Computed values

r2SCAN meta-GGA gives FeCoB (Ima2) ((001) in-plane biaxial strain of +1.5%) a magnetization M of 1.21 Bohr magnetons per atom.